DFT results

- Pt₂NiPdSi₂ (P4̄m2), 1 + 1 superlattice: rSCAN formation enthalpy -0.64 eV per atom
- FeCoSb₂PS (Pm), 1 + 1 superlattice: DFT-LDA formation enthalpy -0.35 eV per atom
- BiSbSeTe2, sheet, two layers, turned 180°, Te over Se: PBE+D3 (remark: doubtful: the gap is so narrow that the bands may be crossed or inverted) calculated Eg 0.06 eV
- AgAlSeS (P4̄), 2 + 2 superlattice: DFT (PBEsol) volume per atom 22.3 A^3/atom
- AgPt (Pmmn), 4 + 4 superlattice: DFT (PBE) mean interatomic distance between platinum and its 12 nearest neighbouring atoms 2.836 Å
- ordered Zn₀.₅Cd₀.₅CO₃ (R3̄), 1 + 1 superlattice: SevenNet-l3i5+D3(BJ) (machine-learned potential) formation enthalpy -1.42 eV per atom
- BiSbSe₃, two-dimensional (2D) nanosheet, two layers, parallel, Se over a deeper Se: MS2 (remark: doubtful) conduction band minimum below the vacuum level 4.96 eV
- Co₃Pd (Imm2): DFT (PBEsol) near-Fermi-level density of states (DOS, window half-width ≈ 0.4 eV) 0.968 states/eV per atom, spin polarization around the Fermi energy -67.36 %, highest spin magnetic moment among all atomic sites 1.742 μB